Task: estimate the LDA result for rutile TiO2 ((101) film clamped to the lattice of SnO2, space group Pc, the ideal rutile cell's axes, single domain at 0 K and fixed strain) (remark: the same calculation in r2SCAN+rVV10 missed its lab check; the cell is polar, so this may be a frozen ferroelectric's response; undoped rutile TiO2 comes out much too soft).
Answer: lowest principal static permittivity 48.4, middle principal static permittivity 60.4 and highest principal static permittivity 191

Q: What does r2SCAN give for 3C-SiC (space group F-43m) doped with 1.5×10²¹ cm⁻³ Sb occupying 3.12% of the C sites (periodic array of neutral dopants, at the undoped r2SCAN lattice, no spin-orbit coupling) (remark: the same calculation in HSE06 missed its lab check)?
A: The theoretical change in the band gap (undoped host with as many electrons in jellium) is -0.013 eV, the optical effective mass (undoped host with as many electrons in jellium) is 0.371 m_e and the unscreened plasma energy (undoped host with as many electrons in jellium) is 2.37 eV.

Task: estimate the HSE06 on r2SCAN geometries result for an O atom (bonded to 2 In and 1 Zn; 3.07 Å from the defect) at an O vacancy (charge 0; the missing O was bonded to 1 Ga and 2 Zn; nearest metals Ga at 1.6 Å, Zn at 1.7 Å, Zn at 1.7 Å, Zn at 3.0 Å and Zn at 3.2 Å) in amorphous indium gallium zinc oxide with an atomic ratio of In:Ga:Zn = 5:1:3 (remark: such values missed their lab check; a learned potential made the glass).
Answer: quadrupole coupling C_Q of ¹⁷O 5.94 MHz

Q: What does r2SCAN on r2SCAN+rVV10 geometries give for a surface Cu atom (bonded to 9 Cu, and to Al of the adsorbate; level with the adsorbate-free surface's top heavy atom; one of 2 alike) beside intact adsorbed AlMe2F on uncovered (111) face of copper (coverage 1.14 per nm²)?
A: The Bader charge of Cu (ground state) is -0.14 e and the Bader charge of Cu (with the core hole, counting its charge) is 0.36 e.

Task: estimate the RPBE result for W-doped Σ11 (113)[1-10] symmetric tilt grain boundary in fcc Rh (one solute atom per 0.84 nm²) (remark: the same calculation in r2SCAN missed its lab check).
Answer: segregation energy from a substitutional site in bulk Rh (negative if bound) (most stable site) -0.01 eV

Q: What does ωB97M(2)//PBE0-D3(BJ) give for the gas-phase reaction TaF3Cl2 → TaF2Cl2 + F?
A: The bond dissociation enthalpy at 298 K is 551.1 kJ/mol.

Q: What does PBEsol on HSE06 geometries give for Pt_{Ga} in InGaZnO4 (IGZO) (P2/m) (Ga and Zn ordered in rows, charge +2, spin 1/2, about C1 symmetry)?
A: The net spin on all the Ga atoms is 0.02 electrons, the net spin on all the In atoms is 0.00 electrons, the net spin on all the O atoms is 0.56 electrons, the net spin on all the Pt atoms is 0.39 electrons and the net spin on all the Zn atoms is 0.04 electrons.

Task: estimate the PBE0-D3(BJ)//ωB97X-D3(BJ) result for gaseous GeCl(OMe) (name: chloro(methoxo)germanium) (remark: not checked against measurements).
Answer: vertical ionization energy 10.18 eV, adiabatic ionization energy 9.54 eV, vertical electron affinity 0.49 eV, adiabatic electron affinity 0.85 eV and anion vertical detachment energy 1.25 eV

Task: estimate the r2SCAN-D4//ωB97X-D3(BJ) result for dissociative ionization of gaseous TiH2F2 by electron impact to give rearranged TiH2F⁺, neutral F and 2 outgoing electrons (remark: not checked against measurements).
Answer: thermochemical threshold energy at 0 K 13.96 eV

Task: estimate the transition-state theory on optB88-vdW//r2SCAN+rVV10 result for the reaction C7H5O2* + H* → C6H6 + CO2* at a full inhibitor layer of benzoic acid (bound by PhCOOH + NH2* → C7H5O2* + NH3; 4.3 per nm²) on amorphous Si3N4 with 4.3 NH2 and 4.3 NH per nm² (1.16 nm² cell) (remark: r2SCAN+rVV10 missed its lab check on layers' densities and losses; its edge-sharing tetrahedra may be unusually reactive; one patch of a glass that a learned potential made; the loss may only thin the layer; the slab has a lower form; with estimated vibrations).
Answer: log10 of the net rate per site in s⁻¹, ignoring competing reactions (150 °C) -29.8, log10 of the net rate per site in s⁻¹, ignoring competing reactions (250 °C) -21.5, log10 of the net rate per site in s⁻¹, ignoring competing reactions (350 °C) -15.8 and log10 of the net rate per site in s⁻¹, ignoring competing reactions (450 °C) -11.8

Q: What does r2SCAN on r2SCAN+rVV10 geometries give for a Cl atom (in C2H6ClSi; bonded to Si, and to Al of the surface) of reacted SiMe2Cl2 (split into C2H6ClSi (on Al and Ni) and Cl (on Al and Ni)) on clean NiAl(110) (coverage 1.08 per nm²) (remark: other products may be lower)?
A: The Bader charge of Cl (ground state) is -0.81 e, the Bader charge of Cl (with the core hole, counting its charge) is -0.12 e and the adsorbate's gain of Bader electrons with the core hole (which overstates the charge transfer) is 0.57.

Task: estimate the r2SCAN-D4//ωB97X-D3(BJ) result for the gas-phase dissociation TiO(OH)2 → Ti(OH)2 + O (remark: not checked against measurements).
Answer: bond dissociation energy at 0 K 7.08 eV